{"compound": "Nb₂MoCN₂", "space_group": "P3m1", "system": "V_Mo[0] defect, 24-site supercell, all Δμ = 0 relative to the elemental phases", "method": "GGA-PBEsol", "E_f [eV]": 5.44}
{"compound": "V₅Ir", "space_group": "Cmmm", "method": "r²SCAN", "E_form [eV atom⁻¹]": -0.36}
{"compound": "RhPt₃Al₄", "space_group": "R3", "system": "Pd_Pt defect, site fraction 1/12", "method": "r2SCAN+SOC", "remark": "doubtful: it includes the strain energy of another functional's geometry", "energy of substitution [eV]": 0.22}
{"compound": "Na₂Li₂PtO₄", "space_group": "Cm", "method": "r2SCAN+rVV10", "volume per atom [Å3/atom]": 11.6}
{"compound": "La₂Hf₂O₅Se₂", "space_group": "I4/mmm", "system": "(101) slab, slab thickness = 4.0 Å", "method": "r2SCAN+rVV10", "calculated minimum direct band gap [eV]": 2.861}
{"compound": "VSn₂S₂Se₄", "space_group": "Cm", "system": "2D sheet, 2 layers thick", "method": "r2SCAN+D3(BJ)", "WF [eV]": 5.86}
{"compound": "Cu₂STe", "space_group": "P4mm", "method": "r2SCAN+D3(BJ)", "N(E) within ~0.2 eV of EF [states/eV per atom]": 0.617, "Fermi velocity averaged over the Fermi surface [10⁵ m/s]": 4.437}
{"compound": "PbSbO₂Cl", "space_group": "Cmcm", "method": "PBE0", "calculated bandgap energy [eV]": 3.52}
{"compound": "Ca₄ZnAl", "space_group": "P4/mmm", "system": "(110) slab, slab thickness = 10.4 Å", "method": "OFR2", "remark": "doubtful: it includes the strain energy of another functional's geometry", "surface energy [J m-2]": 0.63}
{"compound": "Ga₁₉Sn₂P₁₅Sb₆", "space_group": "Cm", "system": "closely spaced impurity pair", "method": "r²SCAN", "pair binding energy (negative = bound) [eV]": 0.011}
{"compound": "silver metaborate (AgBO₂)", "space_group": "I4̄2d", "system": "H_O defect, site fraction 1/16", "method": "HSE", "calculated max. energy gap near EF [eV]": 2.478, "calculated highest occupied to lowest unoccupied eigenvalue gap [eV]": 0.000}
{"compound": "TaZrS₄", "space_group": "P2/m", "method": "r2SCAN+D3(BJ)", "N(E) within ~0.4 eV of EF [states/eV per atom]": 0.376}
{"compound": "TaMoB", "space_group": "Cmcm", "method": "SevenNet-0 (machine-learned potential)", "remark": "without LO-TO splitting", "ω_max(Γ) [cm-1]": 565}
{"compound": "CdIn₄As₄Se", "space_group": "R3m", "system": "Ge_As defect (site 1 of 4), site fraction 1/16", "method": "vdW-DF2", "remark": "doubtful: the moment doesn't fit the electron count, so bands are partly filled on this k-mesh", "total magnetic moment per cell [μ_B]": 0.636, "maximum site-projected spin moment [μ_B]": 0.109}
{"compound": "W3Ga", "space_group": "Pm-3n", "system": "Pb substituting for Ga, 1 in 8", "method": "r²SCAN", "N(E) within ~0.4 eV of EF [states/eV per atom]": 0.395}
{"compound": "Al3BP4", "space_group": "Cm", "method": "PET-MAD-S 1.6 (machine-learned potential)", "G_VRH [GPa]": 61.86, "VRH Young's modulus [GPa]": 152.1, "Hill-averaged Poisson ratio": 0.229, "calculated Vickers hardness (empirical relation) [GPa]": 9.341, "longitudinal sound velocity vl (polycrystalline) [km s⁻¹]": 8.463, "speed of sound (shear waves, polycrystal) [km s⁻¹]": 5.016}
{"compound": "CdGa₄Sb₄S", "space_group": "R3m", "system": "(112̄0) slab, slab thickness = 8.6 Å", "method": "GGA-PBEsol", "ionization energy [eV]": 4.78}
{"compound": "A15 Ti₃Ir", "space_group": "Pm3̄n", "system": "Hf_Ti defect, site fraction 1/24", "method": "r²SCAN", "N(E) within ~0.4 eV of EF [states/eV per atom]": 1.222}
{"compound": "PdAu₇Ag₄", "space_group": "P1̄", "system": "V_Au[0] defect (site 2 of 4), 24 atoms/cell", "method": "r²SCAN", "average outward breathing displacement of the defect's nearest neighbours [Å]": -0.038, "greatest distance moved by any host atom [Å]": 0.075}
{"compound": "BaAuAgGe₂", "space_group": "I4̄m2", "system": "(100) slab, slab thickness = 6.9 Å", "method": "PET-MAD-S 1.6 (machine-learned potential)", "surface energy [J m-2]": 0.78}
{"compound": "AlSCl", "system": "V_S[0] defect in a sheet, 36 atoms/cell", "method": "HSE", "remark": "doubtful", "electron affinity [eV]": 4.93}
{"compound": "Hf2Zr2Ni3As8", "space_group": "P-4m2", "system": "Si substituting for As (site 3 of 4), 12.5% Si", "method": "r²SCAN", "N(E) within ~0.4 eV of EF [states/eV per atom]": 0.468}
{"compound": "TiNb", "space_group": "P4/mmm", "system": "(110) slab, slab thickness = 7.2 Å", "method": "GGA-PBEsol", "WF [eV]": 4.81}
{"compound": "La2OsFeSi4", "space_group": "Pm", "method": "MACE-MPA-0 (machine-learned potential)", "volume per atom [Å3/atom]": 18.8}
{"compound": "ZrAu₆Ag", "space_group": "C2/m", "system": "V_Ag[0] defect, 32-site supercell, all Δμ = 0 relative to the elemental phases", "method": "SevenNet-0 (machine-learned potential)", "E_f [eV]": 0.38}
{"compound": "TiSe₂S", "space_group": "P2₁/m", "method": "r2SCAN+D3(BJ)", "volume per atom [Å3/atom]": 20.4}
{"compound": "Ru₅Pt", "space_group": "P6̄m2", "system": "(112̄0) slab, slab thickness = 8.1 Å", "method": "OFR2", "calculated bandgap energy [eV]": 0.00}
{"compound": "Au₂Bi₃", "space_group": "P6₃/mmc", "method": "MACE-MPA-0 (machine-learned potential)", "bulk modulus B0 [GPa]": 61}
{"compound": "Ti₂CO", "system": "(110) surface slab, slab thickness of about 8 Å", "method": "HSE", "WF [eV]": 3.11}
{"compound": "Co₂AuSn", "space_group": "Pmmm", "system": "In_Au defect, biaxial ε∥ = +1% on (100) ≡ {110}_tet, 12.5% In", "method": "GGA-PBEsol", "N(E) within ~0.4 eV of EF [states/eV per atom]": 1.068, "degree of spin polarisation around EF [%]": -38.46, "total magnetic moment per cell [μ_B]": 7.675, "maximum site-projected spin moment [μ_B]": 0.562}
{"compound": "K2PbSeTe", "space_group": "P21/m", "method": "GGA-PBEsol", "volume per atom [Å3/atom]": 40.0}
{"compound": "TaSn₃S₄Se₄", "space_group": "P2/m", "method": "r2SCAN+D3(BJ)", "unit-cell edge length a [Å]": 6.501, "length of lattice vector b [Å]": 3.695, "c-axis length [Å]": 12.10}